Ru5PdGa6 (Immm) by DFT (r2SCAN) => D(E<sub>F</sub>) 0.45 per eV per atom
SrCa<sub>3</sub>Pd (#38) by DFT (r2SCAN) => D(E<sub>F</sub>) 0.71 per eV per atom
Zr<sub>2</sub>PdAl<sub>3</sub> (#194) by DFT (r2SCAN) => D(E<sub>F</sub>) 0.50 per eV per atom
Ba2PtIn7 (P-4m2) by DFT (r2SCAN) => D(E<sub>F</sub>) 0.44 per eV per atom
Y3Pt2Sn4 (C2/m) by DFT (r2SCAN) => D(E<sub>F</sub>) 0.42 per eV per atom
Hf<sub>2</sub>Pd<sub>4</sub>In<sub>3</sub> (#164) by DFT (r2SCAN) => D(E<sub>F</sub>) 0.49 per eV per atom
ordered Hf<sub>0.5</sub>Zr<sub>0.5</sub>GeSb (#99) by DFT (r2SCAN) => D(E<sub>F</sub>) 0.32 per eV per atom
Y<sub>2</sub>Zn<sub>6</sub>Al (#12) by DFT (r2SCAN) => D(E<sub>F</sub>) 0.43 per eV per atom
Pu<sub>2</sub>F<sub>5</sub> (#72) by r2SCAN+U => D(E<sub>F</sub>) 1.27 per eV per atom
ordered Ti<sub>2</sub>Ga<sub>0.5</sub>Al<sub>0.5</sub>C (#187) by DFT (r2SCAN) => D(E<sub>F</sub>) 0.31 per eV per atom
Nb<sub>12</sub>Sn<sub>3</sub>Bi (#47) by DFT (r2SCAN) => D(E<sub>F</sub>) 1.31 per eV per atom
La<sub>3</sub>RuPd (#2) by DFT (r2SCAN) => D(E<sub>F</sub>) 0.78 per eV per atom